Simulation summary

1. ordered W$_{0.75}$Mo$_{0.25}$S$_{1.5}$Se$_{0.5}$ in No. 44, $\mathrm{Te_{Se}}$, substituted fraction x = 1/4: PBEsol+DMFT largest lasting moment of a d shell in the paramagnet 0.000 μB, largest instantaneous moment of a d shell 1.725 μB
2. ordered GeS$_{0.4}$Se$_{0.4}$Te$_{0.2}$ in No. 160, (11$\bar{2}$0) face, film thickness 5.9 Å: PBEsol surface energy 0.42 J/m²
3. B4PAs2Sb in Cm, (010) surface, 5.1 Å film: PBEsol+D3(BJ) work function 5.49 eV
4. KP$_{2}$BiS$_{6}$ in No. 4, $\mathrm{Se_{S}}$ (site 2 of 6), substituted fraction x = 1/24: r2SCAN substitution energy 0.34 eV
5. Pt2ZnGa2, (100) film, about 14 Å thick (on the ordered crystal's own axes): PBEsol lattice constant a 3.199 Å, lattice constant b 6.943 Å, mean distance to the nearest neighbour 2.529 Å, height between the outermost atoms 12.71 Å
6. potassium manganese chloride (K$_{2}$MnCl$_{6}$) in No. 225: evGW@r2SCAN calculated band gap 4.39 eV
7. ordered GeSb$_{2}$Se$_{1.5}$Te$_{2.5}$ in No. 8, $\mathrm{Bi_{Te}}$ (site 5 of 5), substituted fraction x = 1/15: HSE06 calculated widest gap near the Fermi level 0.346 eV, calculated gap between filled and empty levels 0.000 eV
8. magnesium yttrium chromium sulfide (Mg$_{2}$Y$_{3}$CrS$_{8}$) in No. 166, $\mathrm{P_{S}}$ (next to 1 Mg and 3 Y), substituted fraction x = 1/16: r2SCAN+rVV10 net spin moment of the cell 7 μB, largest spin moment on one atom 2.953 μB